When a vacuum-separated ZrO2 (001) slab containing 6 cation planes and constructed from the non-centrosymmetric orthorhombic structure (space group Pca2_1) (polar c axis, 1 × 2 in-plane cell, 2 OH⁻/H⁺ pairs (OH⁻ added to the positive face, H⁺ to the negative face), Al_Zr and F_O co-doping at 1 and 1 per 53 Å² cell, dopants in the middle layers) is calculated with r2SCAN+rVV10 (remark: not checked against measurements; includes a rearrangement of a face; sensitive to the arrangement of H; its sign can depend on which middle layer the dopants took), the vacuum-level step change ΔΔE_vac (doped minus undoped, positive minus negative side of the polarisation) is -1.47 eV.
When a substrate-free Hf0.5Zr0.5O2 film 6 cation layers thick, cut parallel to the (101) plane of the tetragonal P42/nmc crystal (indexed on a 3.6 × 3.6 × 5.2 Å cell, Hf and Zr in alternate planes, with 2 H2O taken up on each face, doped with 1 Ge for Hf per 45 Å² cell, dopants in the outermost cation layer at the face with the higher vacuum level before doping) is calculated with LDA on r2SCAN+rVV10 geometries (remark: not checked against measurements; sensitive to the arrangement of H), the change in the vacuum-level step ΔE_vac due to doping (high-E_vac minus low-E_vac surface, labeled before doping) is -0.16 eV.